Compound; Method; Shortest distance across [Å]; Interface dipole [eV]
bcc Nb (110)/orthorhombic AlInN2 (100) [wurtzite (11-20)] stack, lattice match 2; r2SCAN+rVV10; 1.93; 1.22
body-centered tetragonal In (110)/cubic CaTe (100) stack; r2SCAN+rVV10; 3.09; 0.468